compound & symmetry & case & method & calculated band gap [eV] \\
\hline
K6CTe & P-6m2 & on the lattice of K6CSe & r²SCAN & 0.00 \\
monoclinic ordered Ge0.5Si2.5N4 & Pm & -4.5% biaxial strain parallel to (001) & PBE & 3.94 \\